DFT results

When the (131) surface plane of Li2SnO3 (lithium metastannate) (C2/m) is calculated with r2SCAN meta-GGA, the surface energy γ is 0.9 J m-2.

We ran r2SCAN meta-GGA on an Ir3Ru2B3(0001) slab (P6_3/mmc) and found that its surface energy γ is 2.6 J m-2.

When the (0001) surface plane of Bi2Te3 (dibismuth tritelluride) (P-31c) is calculated with r²SCAN+D4, the surface energy γ is 0.1 J m-2.

We ran r2SCAN meta-GGA on a Mo3CuCaNa3O12(100) slab (Ia-3) and found that its surface energy γ is 0.4 J m-2.

When the (311) surface of Zr3CCl8 (Fmmm) is calculated with r2SCAN meta-GGA (remark: may be polar), the surface energy γ is 0.0 J m-2.

When a Heusler SnMnRh2(111) slab (Fm-3m) is calculated with r2SCAN meta-GGA, the surface energy γ is 1.8 J m-2.

When the (201) surface of TbIr2Si2 (P4/nmm) is calculated with r2SCAN meta-GGA, the surface energy γ is 1.9 J m-2.

We ran r2SCAN meta-GGA on a Rh3Ta4(10-12) slab (P6/mmm) and found that its surface energy γ is 2.5 J m-2.

We ran r²SCAN+rVV10 on a CdHg2MgTe4(110) slab (I-42m) and found that its surface energy γ is 0.3 J m-2.

When the (111) surface of Ba4Sr4Zn4TaW3O24 (P-43m) is calculated with r2SCAN meta-GGA, the surface energy γ is 1.1 J m-2.

When a FeMgGe2(010) slab (Pbam) is calculated with r2SCAN meta-GGA, the surface energy γ is 0.9 J m-2.

We ran r²SCAN+rVV10 on the (01-12) surface of CsAuIn2S4 (P-3m1) and found that its surface energy γ is 0.3 J m-2.

When an Al3NbZrSc(10-11) slab (R3m) is calculated with r2SCAN meta-GGA, the surface energy γ is 1.8 J m-2.

When the (031) surface of Pt3InSn5 (Imm2) is calculated with r²SCAN+rVV10, the surface energy γ is 0.8 J m-2.

We ran r2SCAN meta-GGA on a Ta3Lu2Ba6TlO18(01-11) slab (P-3) and found that its surface energy γ is 1.2 J m-2.

We ran r2SCAN meta-GGA on a Zr12Au4C9Bi6(0001) slab (P-31m) and found that its surface energy γ is 0.1 J m-2.

When a Bi4Pt3La3(321) slab (I-43d) is calculated with r²SCAN+rVV10, the surface energy γ is 1.0 J m-2.

When an orthorhombic TiY2O5(210) slab (Pnma) is calculated with r2SCAN meta-GGA, the surface energy γ is 0.9 J m-2.

We ran r²SCAN+rVV10 on a CuLaTeSe(11-20) slab (P3m1) and found that its surface energy γ is 0.7 J m-2.

We ran r2SCAN meta-GGA on a Sn5Cu2Pt3Hf3Sc2(201) slab (C2) (remark: may be polar) and found that its surface energy γ is 1.8 J m-2.

When a MoWTeSe3(001) slab (Cm) is calculated with r2SCAN meta-GGA, the surface energy γ is 0.0 J m-2.

When the (301) surface plane of ZnB2O4 (zinc metaborate) (I-4) is calculated with r2SCAN meta-GGA, the surface energy γ is 1.3 J m-2.

When the (10-11) surface of Rh2Sn3S3 (R-3) is calculated with r²SCAN+rVV10, the surface energy γ is 1.1 J m-2.

We ran r2SCAN meta-GGA on an AuLaSb(10-13) slab (P6_3/mmc) and found that its surface energy γ is 0.8 J m-2.

When a Th2La3Si3C(10-11) slab (P6_3/mcm) is calculated with r2SCAN meta-GGA, the surface energy γ is 1.0 J m-2.

When the (10-1) surface of Cs2GaAlSe4 (C2/c) is calculated with r2SCAN meta-GGA, the surface energy γ is 0.3 J m-2.

When the (11-26) surface of NbBe3 (R-3m) is calculated with r²SCAN+rVV10, the surface energy γ is 3.1 J m-2.

When an AgCu7(110) slab (Pmmm) is calculated with r2SCAN meta-GGA, the surface energy γ is 1.4 J m-2.

When the (001) surface of PbO (I41/a) is calculated with r2SCAN meta-GGA (remark: perhaps lowered by a distortion), the surface energy γ is 0.2 J m-2.

When a full-Heusler GaTaFe2(331) slab (spin polarisation off) is calculated with r²SCAN+rVV10, the surface energy γ is 3.6 J m-2.

When the (135) surface of MgCdAs4 (F222) is calculated with r2SCAN meta-GGA (remark: may be polar), the surface energy γ is 0.6 J m-2.

We ran r2SCAN meta-GGA on the (10-11) surface of Ca5Si3 (P63/mcm) (remark: perhaps lowered by a distortion) and found that its surface energy γ is 0.6 J m-2.